Computed values

According to optB88-vdW//r²SCAN+rVV10, the reaction WOCl4 → WOCl3* + Cl* at a full inhibitor layer of butanethiol (bound by BuSH → C4H9S* + ½ H2; 5.6 per nm²), less one molecule per cell, on clean (100) surface of TiN (1.78 nm² periodic slab model) (remark: not checked against measurements; other bonds change too; the adsorbed precursor is ionized, so this holds only at about one per cell; the inhibitors move aside, over an unknown barrier; the reference layer relaxed to a lower form; the top may be a constrained point on the way into the layer) has an activation barrier (from the adsorbed state) of 0.99 eV. According to transition-state theory on rev-vdW-DF2//r²SCAN+rVV10, the reaction Ru(acac)2(CO)2 → Ru(acac)2(CO)* + CO* (Ru(acac)2(CO)2 = bis(acetylacetonato)dicarbonylruthenium) at a full inhibitor layer of butanethiol (bound by BuSH → C4H9S* + ½ H2; 5.7 per nm²), less one molecule per cell, on bare ruthenium(0001) (cell footprint 1.57 nm², gas pressure set to 10 Pa) (remark: not checked against measurements; a higher saddle may lie on the way; a product has no bond to the surface, and might desorb; from a constrained structure, not a true saddle; other bonds change too; the inhibitors move aside, over an unknown barrier; the product can fall back, so it assumes a further step that takes 1 s; with estimated vibrations) has a log10 of the net rate per site in s⁻¹, ignoring competing reactions (150 °C) of -38.9, a log10 of the net rate per site in s⁻¹, ignoring competing reactions (250 °C) of -34.5 and a log10 of the net rate per site in s⁻¹, ignoring competing reactions (350 °C) of -31.5. At the transition-state theory on rev-vdW-DF2//r²SCAN+rVV10 level, the reaction [C6H6N]* + Ta(NMe2)5 → NMe2* + [C6H6N]Ta(NMe2)4* (Ta(NMe2)5 = pentakis(dimethylamido)tantalum) at a full inhibitor layer of aniline (bound by aniline → C6H6N* + ½ H2; 3.9 per nm²) on clean c-TaN(100), distorted (cell footprint 1.54 nm², gas pressure set to 10 Pa) (remark: not checked against measurements; from a constrained structure, not a true saddle; its electronic state is in doubt; the ideal slab's distortion is peculiar to this cell; with estimated vibrations) shows a log10 of the rate constant of the reaction from the adsorbed state in s⁻¹ (250 °C) of -66.2. According to transition-state theory on ωB97M-V//r²SCAN+rVV10, the reaction O-H* + LaCp3 → O-La(C5H5)2* + CpH (LaCp3 = tris(cyclopentadienyl)lanthanum) at a full inhibitor layer of (dimethylamino)trimethylsilane (bound by SiMe3(NMe2) + H* → SiC3H9* + C2H7N; 2.8 per nm²) on amorphous SiO$_2$ surface with an OH density of 4.1 nm⁻² (cell footprint 1.45 nm², gas pressure set to 10 Pa) (remark: not checked against measurements; a spectator ligand has slipped on or left its metal; one patch of a glass that a learned potential made; the slab has a lower form; with estimated vibrations) has a log10 of the net rate per site in s⁻¹, ignoring competing reactions (150 °C) of -27.0, a log10 of the net rate per site in s⁻¹, ignoring competing reactions (250 °C) of -22.2 and a log10 of the net rate per site in s⁻¹, ignoring competing reactions (350 °C) of -18.9. At the transition-state theory on optB88-vdW//r²SCAN+rVV10 level, the reaction SiH3(NSi2H6) → SiH2(NSi2H6)* + H* at a full inhibitor layer of butanethiol (bound by BuSH → C4H9S* + ½ H2; 6.1 per nm²), less one molecule per cell, on bare W(110) (1.48 nm² cell, gas at 10 Pa) (remark: not checked against measurements; from a constrained structure, not a true saddle; other bonds change too; the reference layer relaxed to a lower form; the top may be a constrained point on the way into the layer; with estimated vibrations) shows a Arrhenius activation energy of the reaction from the adsorbed state (250 °C) of 0.34 eV, a log10 of the rate constant of the reaction from the adsorbed state in s⁻¹ (250 °C) of 8.8, a log10 of the reverse rate constant in s⁻¹ (250 °C) of 1.8 and a log10 of the reaction probability per collision (250 °C) of -2.8. At the transition-state theory on HSE06-D3(BJ)//r²SCAN+rVV10 level, the reaction O-H* + HfCl4 → O-HfCl3* + HCl at a full inhibitor layer of imidazole (bound by imidazole + OH* → C3H3N2* + H2O; 3.3 per nm²) on amorphous HfO$_2$ surface with an OH density of 6.7 nm⁻² (cell footprint 1.19 nm², gas pressure set to 10 Pa) (remark: not checked against measurements; an unconfirmed saddle; one patch of a glass that a learned potential made; the separated products may be too high; with estimated vibrations) shows a log10 of the net rate per site in s⁻¹, ignoring competing reactions (150 °C) of -0.8, a log10 of the net rate per site in s⁻¹, ignoring competing reactions (250 °C) of 1.8 and a log10 of the net rate per site in s⁻¹, ignoring competing reactions (350 °C) of 3.5. According to transition-state theory on r²SCAN+rVV10, HfCl4 adsorbed on a full inhibitor layer of butanethiol (bound by BuSH → C4H9S* + ½ H2; 6.5 per nm²) on bare NiAl(110) (0.92 nm² cell, gas at 10 Pa) (remark: not checked against measurements; with estimated vibrations) has a log10 of the equilibrium fractional coverage by the intact molecule, ignoring reactions (250 °C) of -10.3. According to transition-state theory on rev-vdW-DF2//r²SCAN+rVV10, the reaction [C6H5N]H* + Ru(EtCp)(NC4H4) → [C6H5N]Ru(NC4H4)* + EtCpH (Ru(EtCp)(NC4H4) = (ethylcyclopentadienyl)(pyrrolyl)ruthenium) at a full inhibitor layer of aniline (bound by aniline → C6H6N* + ½ H2; 5.4 per nm²), less one molecule per cell, on bare Cu(111) (1.48 nm² cell, gas at 10 Pa) (remark: not checked against measurements; a lower path may exist; from a constrained structure, not a true saddle; with estimated vibrations) has a log10 of the rate constant of the reaction from the adsorbed state in s⁻¹ (250 °C) of -44.2. According to rev-vdW-DF2//r²SCAN+rVV10, tetrakis(dimethylamido)hafnium adsorbed on a full inhibitor layer of aniline (bound by aniline → aniline*; 0.9 per nm²) on a-Al$_2$O$_3$ (F coverage: 7.2 nm⁻²) (1.11 nm² periodic slab model) (remark: not checked against measurements; one patch of a glass that a learned potential made; the slab has a lower form) has a molecular adsorption energy (negative if bound) of -1.23 eV. At the transition-state theory on optB88-vdW//r²SCAN+rVV10 level, (1-ethyl-1,4-cyclohexadiene)(ethylbenzene)ruthenium adsorbed on dimerized Si(100)-(2×1) surface saturated with one Cl atom per dimer atom (cell footprint 1.18 nm², gas pressure set to 10 Pa) (remark: not checked against measurements; an electron probably moves on adsorption; crowded by its periodic images) shows a log10 of the equilibrium fractional coverage by the intact molecule, ignoring reactions (250 °C) of -5.7. At the HSE06-D3(BJ)//r²SCAN+rVV10 level, the reaction N-H* + Hf(MeCp)2Me(OMe) → N-Hf(MeCp)2Me* + MeOH (Hf(MeCp)2Me(OMe) = methoxo(methyl)bis(methylcyclopentadienyl)hafnium) on amorphous Si$_3$N$_4$ surface with 4.3 F atoms and 4.3 NH groups per nm² (1.16 nm² periodic slab model) (remark: r2SCAN+rVV10 missed its lab check on barriers; its edge-sharing tetrahedra may be unusually reactive; one patch of a glass that a learned potential made; the slab has a lower form) shows an activation barrier (from the adsorbed state) of 1.19 eV and a transition-state energy (relative to the separated reactants) of 0.01 eV. At the r²SCAN+rVV10 level, bis(tert-butylimido)bis(dimethylamido)molybdenum adsorbed on bare cobalt(0001) (1.47 nm² periodic slab model) shows a molecular adsorption energy (negative if bound) of -2.84 eV. At the transition-state theory on rev-vdW-DF2//r²SCAN+rVV10 (no better than guessing on published processes) level, the initial uptake of bis(cyclopentadienyl)nickel with no inhibitor on bare Ru(0001) versus amorphous SiO2 with 4.1 OH per nm² (precursor at 10 Pa) (remark: this method missed its lab check on sticking probabilities; first steps on ideal surfaces, not a film's selectivity; one patch of a glass that a learned potential made; the slab has a lower form; this approach missed its lab check on selectivity; uptake on Ru(0001) may be too high) shows a log10 of the uptake rate on Ru(0001) over that on SiO2 (150 °C) of 7.0, a log10 of the uptake rate on Ru(0001) over that on SiO2 (250 °C) of 6.4 and a log10 of the uptake rate on Ru(0001) over that on SiO2 (350 °C) of 6.0.